Calculated properties

MACE-MPA-0 (machine-learned potential) predicts that TiHfSnPbO₆ in F4̄3m has a ΔE_f of -2.52 eV/atom.
PBEsol gives Ta₃Cd₂ in P4/mbm a ρ of 13.75 g/cc, a mean distance to the closest neighbouring atom of 2.722 angstrom, an a-axis lattice constant of 7.530 angstrom, a c lattice constant of 3.270 angstrom and a mean first-shell distance at the Cd site of 2.649 angstrom.
vdW-DF-cx gives a 2D sheet of ordered InSe₀.₅S₀.₅ (+4.8% uniaxial strain along the shortest lattice vector) (remark: doubtful) an ionization energy of 6.14 eV.
PET-OMat-S (machine-learned potential) gives MoWNbSi₆ in I4mm (remark: without LO-TO splitting) a highest-frequency Γ mode without LO–TO splitting of 416 cm⁻¹.
r2SCAN predicts that TiAl₂PbO₆ in P3̄m1 has a magnetic moment per atom of 0.00 μB/atom.
PBEsol gives Ru₃Cr₃P₂ in Pm (+2% (010) biaxial strain) a cell volume per atom of 12.6 Å^3/atom.
PBEsol gives Ta2NbTiN4 in P3m1 (+0.5% biaxial strain in the (0001) plane) an a-axis lattice constant of 2.956 angstrom, a c lattice constant of 21.66 angstrom, a ρ of 11.32 g/cc, a mean distance to the closest neighbouring atom of 2.170 angstrom, a shortest bond length from Ti to its first coordination sphere of 2.139 angstrom and a largest Ti–ligand distance in the first coordination shell of 2.159 angstrom.
LDA gives PtW in Pmma a calculated electronic band gap of 0.00 eV.
PET-MAD-S 1.6 (machine-learned potential) gives Hg₂AsI in R3m (-1.6% (0001) biaxial strain) a cell volume per atom of 33.5 Å^3/atom.
PBE predicts that a sheet of Sn3S4Se2 has a calculated electronic band gap of 1.08 eV.
LDA predicts that Sn₂AgAuLi₂ in P6̄m2 (-2% (0001) biaxial strain) has an a-axis lattice constant of 4.540 angstrom, a c lattice constant of 5.985 angstrom, a ρ of 8.644 g/cc, a mean distance to the closest neighbouring atom of 2.741 angstrom, a shortest bond length from Sn to its first coordination sphere of 2.621 angstrom and a largest Sn–ligand distance in the first coordination shell of 3.021 angstrom.
PBE predicts that AlFe₂Ru₄B₂ in P4/mmm has a highest spin magnetic moment among all atomic sites of 2.830 μ_B.
PBE gives AuCu3-type YTl3 in Pm-3m an average band velocity magnitude at E_F of 6.602 10⁵ m/s, a directionally averaged bare plasma frequency of 6.156 eV and a directionally averaged resistivity–mean free path product of 11.91 10⁻¹⁶ Ω m².
r2SCAN gives In2Ga2P3As in R3m (+1% uniaxial strain along [0001]) an a-axis lattice constant of 4.038 angstrom, a c lattice constant of 40.33 angstrom, a ρ of 4.697 g/cc, a mean distance to the closest neighbouring atom of 2.461 angstrom, a shortest bond length from Ga to its first coordination sphere of 2.379 angstrom and a largest Ga–ligand distance in the first coordination shell of 2.454 angstrom.
LDA gives Sn₆O in P3̄1m a cell volume per atom of 23.1 Å^3/atom.
PET-OMAD-S (machine-learned potential) gives HfZrGe2O8 in P422 (-1.2% biaxial strain in the (001) plane) a cell volume per atom of 10.0 Å^3/atom.